DFT results

Crystal, Case, Method, r_min(Sn–Ni) measured from the solute [Å], r_min(Sn–Al) measured from the solute [Å], Voronoi volume VV of solute Sn [Å^3]
Sn substituting for Al at the Σ5 (310)[001] symmetric tilt grain boundary in CsCl-type NiAl, "most stable site, one solute atom per 0.78 nm²", r2SCAN meta-GGA, 2.66, 2.92, 14.8